Calculations on Ru(acac)3 adsorbed on Ru(0001) (acac: acetylacetonate) with detailed balance with unit sticking on r²SCAN+rVV10//rev-vdW-DF2 (remark: the same calculation in rev-vdW-DF2 missed its lab check on binding energies; an adsorbed state has a lower form, perhaps behind a barrier) yield a log10 k_des (s⁻¹) at 200 °C of -18.1, a log10 k_des (s⁻¹) at 300 °C of -10.9 and a log10 k_des (s⁻¹) at 400 °C of -5.9.
With detailed balance with unit sticking on optB88-vdW//rev-vdW-DF2, we obtain for F_ad on W(110) (remark: the same calculation in rev-vdW-DF2 missed its lab check on binding energies) a log10 k_des (s⁻¹) at 200 °C of -39.0, a log10 k_des (s⁻¹) at 300 °C of -29.6 and a log10 k_des (s⁻¹) at 400 °C of -23.1.
With detailed balance with unit sticking on r²SCAN+rVV10//rev-vdW-DF2, we obtain for C2H2_ads on rhodium (211) (remark: the same calculation in rev-vdW-DF2 missed its lab check on binding energies; the slab's lower magnetic state isn't used) a log10 k_des (s⁻¹) at 200 °C of -19.7, a log10 k_des (s⁻¹) at 300 °C of -13.3 and a log10 k_des (s⁻¹) at 400 °C of -8.8.
Calculations on AlH3 adsorbed on Al-terminated θ-CuAl2(001) with detailed balance with unit sticking on rev-vdW-DF2 (remark: this method missed its lab check on binding energies) yield a log10 k_des (s⁻¹) at 200 °C of -3.3, a log10 k_des (s⁻¹) at 300 °C of 0.2 and a log10 k_des (s⁻¹) at 400 °C of 2.7.